First-principles data

Within HSE06, KCuO in I4/mmm is found to have a calculated bandgap energy of 2.90 eV.
Within r2SCAN, CoNi7Si8 in Pm is found to have an atomic volume of 11.8 Å³/atom.
VMo4Si3 in I4/mcm was studied in r2SCAN, where its energy cost of the most favourable interchange of two atoms of different species equals 0.07 eV.
Ti4OsBi2 in I4/mcm was studied in PBEsol, where its Wulff-shape surface energy Σγ_hkl A_hkl/ΣA_hkl equals 1.29 J m⁻², its area fraction of the dominant facet family in the Wulff shape equals 47.5 %, its flatness of the equilibrium crystal habit equals 1, its degree of elongation of the equilibrium particle shape equals 1.31, its Wulff shape sphericity Ψ equals 0.92 and its ΔE_f (5 nm particle) equals -0.113 eV/atom.
Al8C32PN15H32Br24 in P1 was studied in r2SCAN+D4, where its mass density equals 2.64 g/cc and its energy relative to competing phases equals 223 meV atom⁻¹.
Within HSE06, Li2ZnSiTe4 in I-42m is found to have a calculated smallest direct gap of 1.82 eV and a calculated band gap with SOC of 1.56 eV.
Interstitial H in Ba4AlSi3 in Pmm2 was studied in r2SCAN, where its single-atom hydrogen binding energy in the host equals 0.75 eV, its lattice volume expansion due to a single hydrogen interstitial equals 3.5 Å3 and its net spin moment change of the simulation cell after inserting one hydrogen atom equals -1.89 Bohr magnetons.
Within r2SCAN, BaPd3Au2 in P6/mmm is found to have a bulk modulus B of 105 GPa.
Within DD-r2SCANH with spin-orbit coupling, Mg3CdS4 in P-4m2 is found to have a calculated bandgap energy of 4.63 eV.
Within a hydrogen-like model (on r2SCAN's band mass), the point defect Na_i in anatase (TiO2) (remark: a hydrogen-like estimate) is found to have a defect donor level below the conduction band edge of 0.00 eV and a deepest defect level measured from the nearest band edge of 0.00 eV.
a Sn3Te(210) slab in P4/mmm was studied in r2SCAN+rVV10, where its surface energy equals 0.53 J m⁻².
Au3InSb2 in Cmcm was studied in r2SCAN+rVV10, where its atomic volume equals 22.9 Å³/atom.
KSnBr3 in Pnma was studied in r2SCAN+rVV10, where its shear modulus G equals 9 GPa and its tensile modulus equals 24 GPa.
Within r2SCAN+rVV10, a LiGe2N3(010) slab in Cmc2_1 is found to have a surface energy of 1.83 J m⁻².
a Zr3Sn2S8(100) slab in C2/m was studied in r2SCAN, where its surface energy equals 0.08 J m⁻².
Within an optimally tuned hybrid with spin-orbit coupling, AgVOF4 in P2_1/c is found to have a calculated bandgap energy of 5.30 eV.
YNb2Ga4 in I4/mmm was studied in r2SCAN, where its formation energy per atom equals -0.55 eV/atom.
Sc3HfN4 in Cmmm was studied in r2SCAN, where its shear modulus G equals 181 GPa and its tensile modulus equals 430 GPa.
Within r2SCAN+rVV10, CaYIr4 in F-43m is found to have a calculated bandgap energy of 0.00 eV.
Within r2SCANh, AgSbSe3 in C2/m is found to have a mass density of 5.65 g/cc and an energy relative to competing phases of 76 meV atom⁻¹.
Within HSE06 (with r2SCAN's spin-orbit coupling added), MgZrN2 in I41/amd (gap: HSE06, wavelength: 589, thickness: 500) is found to have a calculated band gap with SOC of 1.55 eV and a calculated difference between the minimum direct and fundamental band gaps including spin–orbit coupling of 0.00 eV.
Within r2SCAN, Pt7In3 in C2/m is found to have an atomic volume of 16.5 Å³/atom.
Within r2SCAN+rVV10, Bi2Cd3Al2Te3 in R3m is found to have a magnetic moment per atom of 0.00 μB per atom.
Within r2SCAN+rVV10, Ca2MgCu2 in C2/c is found to have a formation energy per atom of -0.08 eV/atom.
Within r2SCAN, RbLaSiS4 in Pnma is found to have a minimum energy spacing between the highest and second-highest valence bands near the band edge of 0.00 eV, a minimum eigenvalue of the hole effective-mass tensor of 0.34 m0, an abs(E_v↑ − E_v↓) of 0.00 eV and a separation ΔE between the top valence band and the next lower band at the hole band edge of 0.02 eV.
Within r2SCAN, MoBe4Cd3Sn8P16 in I-4 is found to have a formation energy per atom of -0.17 eV/atom.
Ca7Ti8GeTe8O48 in P312 was studied in HSEsol, where its calculated band gap with SOC equals 3.11 eV and its mass density equals 4.67 g/cc.
Ti3GaC2 MAX phase was studied in r2SCAN, where its mass density equals 5.26 g/cc, its energy relative to competing phases equals -9 meV atom⁻¹, its E_coh equals 6.27 eV/atom and its D(E_F) equals 0.28 per eV per atom.
Zr2Al3C4 in P63/mmc was studied in r2SCAN, for its lowest face, where its specific surface energy equals 1.71 J m⁻² and its workfunction ϕ equals 3.59 eV.
Within HSE06, LaGeBO5 in P31 is found to have a calculated bandgap energy of 6.07 eV.
La9Ni2In3 in P-3m1 was studied in r2SCAN, where its formation energy per atom equals -0.34 eV/atom.
Within r2SCAN, IrN2 in P21/c is found to have a formation energy per atom of 0.30 eV/atom.